Simulation summary

hexagonal ZnO (P63mc) with As substituting for 2.78% of the Zn atoms (1.2×10²¹ cm⁻³), periodic array of neutral dopants, at the undoped r2SCAN lattice, site symmetry m, no spin-orbit coupling by HSE06 on r2SCAN geometries (remark: not checked against measurements; another form is close in energy, and other methods may prefer it) → E(lowest split CBM level, doped) − E_CBM(undoped) -2.133 eV, spectral weight of the lowest level formed by splitting of the conduction band edge E_c 12 %, ΔE of the second-lowest split CBM level (doped minus undoped) 0.115 eV, spectral weight of the second-lowest CBM-derived level 84 %
Si₃Ge (space group P-4m2) in which N replaces 3.12% of the Ge atoms (3.8×10²⁰ cm⁻³), ordered alloy, periodic array of neutral dopants, at the undoped r2SCAN lattice, site symmetry m, no spin-orbit coupling by LAK on r2SCAN geometries (remark: not checked against measurements; another form is close in energy, and other methods may prefer it; the conduction band edge is ill-defined) → doping-induced energy shift of the lowest sublevel of the split minority-spin conduction band minimum -0.274 eV, spectral weight of the lowest level of the split conduction band edge (minority spin) 25 %, dopant-induced shift ΔE of the second-lowest sublevel of the minority-spin conduction-band edge 0.081 eV, minority-spin spectral weight of the second-lowest level of the split conduction band edge 69 %